Formula	Symmetry	Case	Theory	Theoretical DD-RSH-CAM band gap [eV]
orthorhombic GeSr2	Pnma, no. 62	atoms: as cut	DD-RSH-CAM	0.75